RbLiMoCl$_6$ in #5
functional: r2SCAN+U+rVV10
magnetization: 0.091 T

CrAm2O4 in I4/mmm
functional: HSE06
calculated E$_g$: 0.7 eV

TlPbTeI in R3m
functional: r2SCAN+rVV10
number of electrons in occupied 6s states per Tl atom: 1.9
barycentre of the filled part of the Tl 6s band referenced to the valence band edge E$_v$: -5.13 eV
number of electrons in occupied 6p states per Tl atom: 1.0
number of electrons in occupied 6s states per Pb atom: 2.0
barycentre of the filled part of the Pb 6s band referenced to the valence band edge E$_v$: -7.73 eV
number of electrons in occupied 6p states per Pb atom: 1.7

C$_{18}$H$_{18}$ClN$_3$O$_4$ in #1
functional: r²SCAN
E$_g$ (r2SCAN, no SOC): 3.22 eV